Simulation summary

CaPa2MoO8 (space group Cmmm)
functional: DFT-r2SCAN
mean Bader basin volume (Ca): 12.0 Å³
mean Bader basin volume (Pa): 16.1 Å³
mean Bader basin volume (Mo): 10.9 Å³
mean Bader basin volume (O): 14.5 Å³

Sc2Ti2GeSi (space group No. 99)
functional: DFT-r2SCAN
mean Bader basin volume (Sc): 12.2 Å³
mean Bader basin volume (Ti): 13.6 Å³
mean Bader basin volume (Ge): 29.4 Å³
mean Bader basin volume (Si): 29.4 Å³

CdZnO2 (space group No. 156)
functional: DFT-r2SCAN
mean Bader basin volume (Cd): 14.1 Å³
mean Bader basin volume (Zn): 11.0 Å³
mean Bader basin volume (O): 13.1 Å³

YFeGe3 (space group No. 63)
functional: DFT-r2SCAN
mean Bader basin volume (Y): 15.5 Å³
mean Bader basin volume (Fe): 12.3 Å³
mean Bader basin volume (Ge): 20.5 Å³

YMgZn (space group No. 62)
functional: DFT-r2SCAN
mean Bader basin volume (Y): 18.5 Å³
mean Bader basin volume (Mg): 11.5 Å³
mean Bader basin volume (Zn): 36.6 Å³

VCoRhGa (space group No. 216)
functional: DFT-r2SCAN
mean Bader basin volume (V): 9.6 Å³
mean Bader basin volume (Co): 12.3 Å³
mean Bader basin volume (Rh): 17.6 Å³
mean Bader basin volume (Ga): 12.0 Å³

YMg3Zn (space group P21/m)
functional: DFT-r2SCAN
mean Bader basin volume (Y): 22.2 Å³
mean Bader basin volume (Mg): 15.9 Å³
mean Bader basin volume (Zn): 44.9 Å³

Nb2CSe (space group No. 194)
functional: DFT-r2SCAN
mean Bader basin volume (Nb): 12.8 Å³
mean Bader basin volume (C): 11.9 Å³
mean Bader basin volume (Se): 22.3 Å³

buckhornite (Pb2BiAuTe2S3)
functional: r2SCAN+rVV10
mean Bader basin volume (Pb): 24.1 Å³
mean Bader basin volume (Bi): 22.5 Å³
mean Bader basin volume (Au): 24.8 Å³
mean Bader basin volume (Te): 31.9 Å³
mean Bader basin volume (S): 26.4 Å³

YNiRu2Ga4 (space group No. 166)
functional: DFT-r2SCAN
mean Bader basin volume (Y): 16.2 Å³
mean Bader basin volume (Ni): 11.7 Å³
mean Bader basin volume (Ru): 19.7 Å³
mean Bader basin volume (Ga): 14.9 Å³

Bi4(P2Se6)3 (space group No. 14)
functional: r2SCAN+rVV10
mean Bader basin volume (Bi): 23.7 Å³
mean Bader basin volume (P): 14.7 Å³
mean Bader basin volume (Se): 31.5 Å³

MgInVO4 (space group No. 91)
functional: r2SCAN+U
mean Bader basin volume (Mg): 4.5 Å³
mean Bader basin volume (In): 14.3 Å³
mean Bader basin volume (V): 7.9 Å³
mean Bader basin volume (O): 13.5 Å³

Mn2OF3 (space group No. 63)
functional: r2SCAN+U
mean Bader basin volume (Mn): 8.9 Å³
mean Bader basin volume (O): 14.1 Å³
mean Bader basin volume (F): 13.2 Å³

PdSiTe4 (space group No. 12)
functional: r2SCAN+rVV10
mean Bader basin volume (Pd): 17.6 Å³
mean Bader basin volume (Si): 13.8 Å³
mean Bader basin volume (Te): 31.4 Å³

C3H5N (space group Pnma)
functional: r2SCAN+rVV10
mean Bader basin volume (C): 9.5 Å³
mean Bader basin volume (H): 6.4 Å³
mean Bader basin volume (N): 21.8 Å³

Sc2Ru5P3 (space group No. 36)
functional: DFT-r2SCAN
mean Bader basin volume (Sc): 9.8 Å³
mean Bader basin volume (Ru): 15.9 Å³
mean Bader basin volume (P): 14.1 Å³

C16H12F3NO4 (space group P-1)
functional: r2SCAN+rVV10
mean Bader basin volume (C): 9.4 Å³
mean Bader basin volume (H): 5.0 Å³
mean Bader basin volume (O): 16.9 Å³
mean Bader basin volume (N): 12.7 Å³
mean Bader basin volume (F): 14.8 Å³

Y3Mg2Rh3Zn (space group No. 38)
functional: DFT-r2SCAN
mean Bader basin volume (Y): 16.1 Å³
mean Bader basin volume (Mg): 7.2 Å³
mean Bader basin volume (Rh): 33.0 Å³
mean Bader basin volume (Zn): 17.6 Å³

Fr2LiAsS4 (space group No. 36)
functional: r2SCAN+rVV10
mean Bader basin volume (Fr): 42.7 Å³
mean Bader basin volume (Li): 3.7 Å³
mean Bader basin volume (As): 14.4 Å³
mean Bader basin volume (S): 35.2 Å³

RbPbIn2Br5 (space group No. 36)
functional: r2SCAN+rVV10
mean Bader basin volume (Rb): 28.7 Å³
mean Bader basin volume (Pb): 25.4 Å³
mean Bader basin volume (In): 33.0 Å³
mean Bader basin volume (Br): 41.4 Å³

ScPtIn4 (space group No. 63)
functional: DFT-r2SCAN
mean Bader basin volume (Sc): 14.0 Å³
mean Bader basin volume (Pt): 25.6 Å³
mean Bader basin volume (In): 23.6 Å³

La3NiGa (space group No. 12)
functional: DFT-r2SCAN
mean Bader basin volume (La): 26.0 Å³
mean Bader basin volume (Ni): 24.5 Å³
mean Bader basin volume (Ga): 28.6 Å³

L12 TbTl3
functional: DFT-r2SCAN
mean Bader basin volume (Tb): 19.6 Å³
mean Bader basin volume (Tl): 28.7 Å³

orthorhombic Ti3Sn
functional: DFT-r2SCAN
mean Bader basin volume (Ti): 14.5 Å³
mean Bader basin volume (Sn): 28.5 Å³

Na2UNbO6 (space group P4mm)
functional: r2SCAN+U
mean Bader basin volume (Na): 9.6 Å³
mean Bader basin volume (U): 15.4 Å³
mean Bader basin volume (Nb): 9.4 Å³
mean Bader basin volume (O): 16.3 Å³

YbMgNiH4 (space group No. 198)
functional: DFT-r2SCAN
mean Bader basin volume (Yb): 16.8 Å³
mean Bader basin volume (Mg): 5.7 Å³
mean Bader basin volume (Ni): 17.0 Å³
mean Bader basin volume (H): 8.2 Å³

C16H20CoN14S2 (space group No. 2)
functional: r2SCAN+rVV10
mean Bader basin volume (Co): 9.2 Å³
mean Bader basin volume (C): 8.7 Å³
mean Bader basin volume (N): 13.6 Å³
mean Bader basin volume (H): 6.1 Å³
mean Bader basin volume (S): 33.7 Å³

TaO2 (space group No. 88)
functional: DFT-r2SCAN
mean Bader basin volume (Ta): 10.3 Å³
mean Bader basin volume (O): 12.4 Å³

Ca2PdCu2 (space group No. 71)
functional: DFT-r2SCAN
mean Bader basin volume (Ca): 14.7 Å³
mean Bader basin volume (Pd): 28.9 Å³
mean Bader basin volume (Cu): 21.0 Å³

Cs2MgPo2 (space group No. 72)
functional: r2SCAN+rVV10
mean Bader basin volume (Cs): 43.8 Å³
mean Bader basin volume (Mg): 8.0 Å³
mean Bader basin volume (Po): 67.4 Å³

Y6P2TeSe3 (space group C2/m)
functional: DFT-r2SCAN
mean Bader basin volume (Y): 16.0 Å³
mean Bader basin volume (P): 31.3 Å³
mean Bader basin volume (Te): 37.6 Å³
mean Bader basin volume (Se): 32.8 Å³

Mn3Pt12Al (space group No. 123)
functional: DFT-r2SCAN
mean Bader basin volume (Mn): 9.6 Å³
mean Bader basin volume (Pt): 17.0 Å³
mean Bader basin volume (Al): 5.1 Å³